Calculated properties

## HfTiSi3Ge [Cm], Mo substituting for Ti (site 1 of 2), 1 in 4
PET-OMat-S (machine-learned potential) results
substitutional energy: 1.3 eV